La3BO3N2 (Pnma), O on N's site, site 4c at 0.23 0.25 0.53
functional: r²SCAN with HSE06 band edges
transition level above valence band (+1/0): 2.13 eV
transition level below conduction band (+1/0): 0.02 eV

α-Al2O3 (R-3c), Cl on O's site next to N on O's site
functional: DFT-HSE06
remark: Cl_O–N_O(+4) may not be converged; the host may rearrange around Cl_O–N_O(+4)
transition level above valence band (+4/+2): 0.73 eV
transition level below conduction band (+4/+2): 7.37 eV